When interstitial Ta in Cu3TaTe4 (P-43m) is calculated with HSE06 hybrid DFT, the transition level above valence band (+2/+1) is 0.42 eV, the transition level below conduction band (+2/+1) is 1.30 eV, the transition level above valence band (+1/0) is 1.17 eV, the transition level below conduction band (+1/0) is 0.54 eV, the transition level above valence band (0/-1) is 1.53 eV and the transition level below conduction band (0/-1) is 0.19 eV.
When a (010)-oriented surface of SbO(SO<sub>4</sub>) (P-1) (outermost layer O, subsurface S and O, from the bulk band edges) is calculated with HSE06 hybrid DFT, the ionization energy is 8.60 eV.
We ran HSE06 on a learned potential's paths on Cl vacancy migration in CdCl2-type NiCl<sub>2</sub> (ion charge: -1, path: the easiest) and found that its migration barrier is 1.13 eV.
When W-site Sc (Sc<sub>W</sub>) in 2H-WSe<sub>2</sub> is calculated with r2SCAN+rVV10 with HSE06 band edges (remark: further charges may be stable), the unpaired electrons (charge -2) is 1.
When a Fe<sub>4</sub>O(PO<sub>4</sub>)<sub>2</sub>(100) slab (P2<sub>1</sub>/c) (outermost layer Fe, subsurface O, O, FeO<sub>2</sub>, FeO<sub>2</sub>P, P, O and FeO) is calculated with r2SCAN+U, the moment within spheres of topmost atoms (Fe) is 3.25 μB.
We ran r2SCAN with HSE06 band edges on a Ge-site vacancy (V<sub>Ge</sub>) in γ-Ge<sub>3</sub>N<sub>4</sub> (Fd-3m) (Wyckoff position 16d at (0.5, 0.5, 0.5)) and found that its unpaired electrons (charge +4) is 0.00, its unpaired electrons (charge +3) is 1, its unpaired electrons (charge +2) is 0.00, its unpaired electrons (charge +1) is 1, its unpaired electrons (charge 0) is 0.00 and its unpaired electrons (charge -1) is 3.
We ran r2SCAN with HSE06 band edges on the H interstitial (H<sub>i</sub>) in ordered Cd<sub>0.25</sub>Zn<sub>0.75</sub>S (P-43m) (in the growth limit that most favours this defect) and found that its formation energy with Fermi level at valence band top (charge +1) is 0.24 eV and its formation energy with Fermi level at valence band top (charge -1) is 4.54 eV.
When the HoNi₂B₂C(101) surface (I4/mmm, #139) (outermost layer half a plane of Ho, subsurface Ni) is calculated with r2SCAN meta-GGA, the outer atoms move out from slab middle (Ho) is -0.23 Å.
We ran HSE06 hybrid DFT on a H-site vacancy (V<sub>H</sub>) in C<sub>3</sub>H<sub>3</sub>InO<sub>6</sub> (P6<sub>3</sub>) (direct coordinates 0.2 0.7 0.79, Wyckoff symbol 6c) and found that its transition level above valence band (+1/-1) is 3.94 eV and its transition level below conduction band (+1/-1) is 2.86 eV.
When a TaTe<sub>3</sub>(041) slab (Cmcm) (outermost layer Te, subsurface Te, Ta and Te) is calculated with r2SCAN+rVV10, the work function is 5.12 eV.
When the (001) surface of Hg2GeSiP4 (I-4) (ending in half a plane of P over HgSi, from the bulk band edges) is calculated with r2SCAN meta-GGA, the electron affinity is 4.42 eV.
When Bi-site Sn (Sn<sub>Bi</sub>) in Ba<sub>2</sub>LaBiO<sub>6</sub> (C2/m) is calculated with r2SCAN with HSE06 band edges, the unpaired electrons (charge +1) is 0.00, the unpaired electrons (charge 0) is 1 and the unpaired electrons (charge -1) is 0.00.
When YTa2N4 (Cmcm) is calculated with r2SCAN meta-GGA, the volume is 11.7 Å³/atom.
We ran r2SCAN+rVV10 with HSE06 band edges on an In-on-Ag antisite defect (In<sub>Ag</sub>) in AgIn<sub>5</sub>Se<sub>8</sub> (P-42m) (in the growth limit that most favours this defect) (remark: further charges may be stable) and found that its formation energy with Fermi level at valence band top (charge +2) is -1.64 eV, its formation energy with Fermi level at valence band top (charge +1) is -0.52 eV and its formation energy with Fermi level at valence band top (charge 0) is 0.65 eV.
When a Cu<sub>2</sub>GeTeS<sub>2</sub>(010) slab (Imm2) (outermost layer Cu, subsurface S, from the bulk band edges) is calculated with HSE06 hybrid DFT, the ionization energy is 5.08 eV.
When Cu migration by the interstitial mechanism in Si2N2O (Cmc21) (orthorhombic, charge +1) is calculated with HSE06 hybrid DFT, the migration barrier (along [0 0 1]) is 0.25 eV.
We ran r2SCAN+rVV10 on the (100) surface of MgInBr3 (Pnma) (ending in In over Br, Br, Mg, In, Br, Br and Mg, from the bulk band edges) and found that its ionization energy is 4.78 eV.
We ran r2SCAN+rVV10 on a MnPSe<sub>3</sub>(01-12) slab (R-3) (outermost layer half a layer of Se, subsurface Mn, 2 Se and P) and found that its surface energy is 0.44 J/m2.
We ran r2SCAN meta-GGA on a B20 NiSi(110) slab (outermost layer Si, subsurface NiSi) and found that its outer atoms move out from slab middle (Si) is -0.03 Å.
When Si-site Co (Co<sub>Si</sub>) in 8H-SiC (Wyckoff position 2b at (1/3, 2/3, 0.12)) is calculated with HSE06 hybrid DFT (remark: further charges may be stable), the transition level above valence band (+1/0) is 0.96 eV, the transition level below conduction band (+1/0) is 1.69 eV, the transition level above valence band (0/-1) is 1.37 eV, the transition level below conduction band (0/-1) is 1.28 eV, the transition level above valence band (-1/-2) is 1.93 eV and the transition level below conduction band (-1/-2) is 0.72 eV.
We ran r2SCAN+rVV10 with HSE06 band edges on Mo on Se's site in 2H-MoSe2 (P63/mmc) (in the growth that favours it most) and found that its formation energy with Fermi level in mid gap is 3.63 eV.
When interstitial Cl (Cl<sub>i</sub>) diffusion in zircon-type ZrSiO<sub>4</sub> (charge state +1) is calculated with HSE06 hybrid DFT (remark: this method missed its lab check), the migration barrier (along [0 0 1]) is 0.21 eV.
We ran r2SCAN meta-GGA on a CuO(101) slab (P4<sub>2</sub>/mmc) (outermost layer O, subsurface 2 Cu) and found that its calculated gap at face is 0.26 eV.
We ran r2SCAN meta-GGA on a Ca<sub>3</sub>Al<sub>2</sub>As<sub>4</sub>(110) slab (C2/c) (outermost layer Ca, subsurface As) and found that its calculated gap at face is 1.44 eV.